{"compound": "amorphous mixed oxide of indium, gallium and zinc in the atomic proportions 2:3:1", "system": "In atom (with a share of the trapped electrons; neighbours O at 2.16, 2.21 and 2.33 Å; H at 1.91 Å; nearest metal Ga at 2.55 Å; 1.74 Å from the defect) at an O vacancy holding one H (charge -1; as H on metal; the missing O was bonded to 2 In, 1 Ga and 1 Zn; nearest metals In at 1.7 Å, Zn at 2.2 Å, Ga at 2.3 Å, In at 3.1 Å and Ga at 3.4 Å)", "method": "DFT-r2SCAN", "remark": "not checked against measurements; a learned potential made the glass; it may ionize in a larger cell; metals trap two of the electrons, and in HSE06 such forms are almost never as stable as charge +1; without the cell's charged background, about 0.2 eV higher per unit of positive charge; with the core hole its sign may differ", "In 1s XPS binding energy shift (initial-state approximation) referenced to the mean of all In sites in the defect-free film [eV]": 0.10, "initial-state In 1s core-level binding energy shift relative to the same atom in the defect-free structure [eV]": -0.03}
{"compound": "amorphous oxide of In and Ga in the atomic ratio 1:5", "system": "In atom (bonded to 6 O; 3.76 Å from the defect) at an O vacancy (charge +2; the missing O was bonded to 1 In and 2 Ga; nearest metals Ga at 2.1 Å, In at 2.3 Å, Ga at 3.1 Å, Ga at 3.5 Å and In at 3.6 Å)", "method": "DFT-r2SCAN", "remark": "not checked against measurements; a learned potential made the glass; without the cell's charged background, about 0.2 eV higher per unit of positive charge; with the core hole its sign may differ", "In 1s XPS binding energy shift (initial-state approximation) referenced to the mean of all In sites in the defect-free film [eV]": 0.63, "initial-state In 1s core-level binding energy shift relative to the same atom in the defect-free structure [eV]": 0.46}
{"compound": "amorphous In-Zn oxide (In:Zn = 5:1)", "system": "In atom (bonded to 6 O; 3.73 Å from the defect) at an O vacancy (charge +2; the missing O was bonded to 1 In and 2 Zn; nearest metals In at 2.2 Å, Zn at 2.3 Å, Zn at 2.5 Å, In at 3.2 Å and In at 3.7 Å)", "method": "DFT-r2SCAN", "remark": "not checked against measurements; a learned potential made the glass; without the cell's charged background, about 0.2 eV higher per unit of positive charge; with the core hole its sign may differ", "In 1s XPS binding energy shift (initial-state approximation) referenced to the mean of all In sites in the defect-free film [eV]": 0.20, "initial-state In 1s core-level binding energy shift relative to the same atom in the defect-free structure [eV]": 0.11}
{"compound": "amorphous oxide of In and Ga in the atomic ratio 2:1", "system": "In atom (bonded to 7 O; to 6 O without the defect; 3.04 Å from the defect) at an O vacancy (charge +2; the missing O was bonded to 2 In and 1 Ga; nearest metals Ga at 2.0 Å, In at 2.3 Å, In at 2.5 Å, Ga at 2.7 Å and In at 3.0 Å)", "method": "DFT-r2SCAN", "remark": "not checked against measurements; a learned potential made the glass; without the cell's charged background, about 0.2 eV higher per unit of positive charge; with the core hole its sign may differ", "In 1s XPS binding energy shift (initial-state approximation) referenced to the mean of all In sites in the defect-free film [eV]": 0.64, "initial-state In 1s core-level binding energy shift relative to the same atom in the defect-free structure [eV]": 0.14}
{"compound": "amorphous mixed oxide of indium, gallium and zinc in the atomic proportions 3:2:1", "system": "In atom (bonded to 6 O; to 5 O without the defect; 2.54 Å from the defect) at an O vacancy (charge +2; the missing O was bonded to 2 In and 1 Ga; nearest metals Ga at 2.3 Å, In at 2.5 Å, In at 2.6 Å, Zn at 2.9 Å and In at 3.1 Å)", "method": "DFT-r2SCAN", "remark": "not checked against measurements; a learned potential made the glass; without the cell's charged background, about 0.2 eV higher per unit of positive charge; with the core hole its sign may differ", "In 1s XPS binding energy shift (initial-state approximation) referenced to the mean of all In sites in the defect-free film [eV]": 0.19, "initial-state In 1s core-level binding energy shift relative to the same atom in the defect-free structure [eV]": -0.40}
{"compound": "amorphous mixed oxide of indium, gallium and zinc in the atomic proportions 2:1:1", "system": "In atom (bonded to 5 O; 3.47 Å from the defect) at interstitial H (charge -1; as H on metal; nearest metals In at 1.8 Å, Ga at 1.9 Å, Ga at 2.7 Å, Ga at 3.2 Å and In at 3.2 Å)", "method": "DFT-r2SCAN", "remark": "not checked against measurements; a learned potential made the glass; the structure isn't a minimum in HSE06; usually not the lowest form at this charge; includes a lasting rearrangement of the glass; without the cell's charged background, about 0.2 eV higher per unit of positive charge; with the core hole its sign may differ", "In 1s XPS binding energy shift (initial-state approximation) referenced to the mean of all In sites in the defect-free film [eV]": 0.35, "initial-state In 1s core-level binding energy shift relative to the same atom in the defect-free structure [eV]": -0.05}
{"compound": "non-crystalline In2O3", "system": "In atom (bonded to 5 O; 3.70 Å from the defect) at interstitial H (charge +1; as a hydroxyl; nearest metals In at 2.4 Å, In at 2.7 Å, In at 2.8 Å, In at 2.9 Å and In at 3.7 Å)", "method": "DFT-r2SCAN", "remark": "not checked against measurements; a learned potential made the glass; without the cell's charged background, about 0.2 eV higher per unit of positive charge; with the core hole its sign may differ", "In 1s XPS binding energy shift (initial-state approximation) referenced to the mean of all In sites in the defect-free film [eV]": 0.05, "initial-state In 1s core-level binding energy shift relative to the same atom in the defect-free structure [eV]": 0.31}